{"formula": "Bi12Ta3MoO28", "sg": "P1", "xc": "r2SCAN", "maximum local magnetic moment [Bohr magnetons]": 0.43, "magnetic polarization J [T]": 0.00, "energy of the lowest non-ferromagnetic order relative to the ferromagnetic state [meV per magnetic atom]": -1}
{"formula": "monoclinic ZnMnGe₂O₆", "sg": "#15", "xc": "r2SCAN+U", "maximum local magnetic moment [Bohr magnetons]": 4.25, "magnetic polarization J [T]": 0.00, "energy of the lowest non-ferromagnetic order relative to the ferromagnetic state [meV per magnetic atom]": -2}